DFT results

L10 TaIr(101) surface / GGA-PBE / E_surf: 2.32 J/m2
GeSi grown at 820 °C with 50% Si and Ga doping of 10^19.8 cm⁻³ / our DFT code (r²SCAN) / log10 of the hole concentration in cm⁻³: 19.80 / dopant chemical potential relative to saturation: -0.399 eV
cubic Tl3VS4 (thallium vanadium sulfide) (space group #217) / HSE / theoretical VBM–CBM gap: 2.73 eV; vs expt.: band gap 1.76 eV (cubic, photoconductivity)
rhombohedral Ni3B12S8 (space group #166) / HSE / theoretical Eg^dir: 1.46 eV
trigonal YNb2CN2 (space group #164) / GGA-PBE / density: 7.23 g/cc / formation energy with respect to competing phases: 36 meV/atom / cohesive energy of the solid: 7.21 eV atom⁻¹ / electronic density of states at the Fermi level N(EF): 0.29 per eV per atom
Si: silicon with 3 C, 1 O and 1 H added, in charge state −1, structure 7e0282 / our DFT code (PBEsol) / energy relative to the starting structure: -2.49 eV
−2.3%-strained GaN channel containing indium in plane 3, under an 11 ML aluminum nitride barrier capped with NbC / GGA-PBEsol (remark: planes in order from the GaN) / sheet carrier density ns: 18.9 10¹²/cm² / average barrier height: 2.12 eV / smallest out-of-plane buckling of a nitride atomic layer: 0.60 Å / depth of the electron gas: 5.76 Å / sub-band separation: 1.17 eV
thallium ejected from its lattice site in GaP under an applied strain of +1% / VASP (LDA) / threshold electron energy for displacement: 730 keV / energy stored in the Frenkel pair: 6.32 eV / energy barrier to the displaced atom's return: 0.0760 eV / relaxation volume of the defect pair: -0.350 Å3
tetragonal Cs3CaSnCl7 (cesium calcium tin chloride) (space group #107), (110)-oriented surface / r²SCAN+rVV10 / E_surf: 0.21 J/m2
3-fold coordinated VO with neighboring Nb and Si in HfO2 for Δμ(O) = −3.4 eV / HSE (remark: Fermi level 2 eV below the conduction edge) / defect formation energy: 4.30 eV
cubic BaCN2 (barium cyanamide) (space group #205) / r²SCAN+rVV10 / volume: 18.5 Å3/atom
In2PAs strained by −0.5% and capped with AlSb, cation layer first / GGA-PBEsol / strain magnitude in the barrier: 3.34 %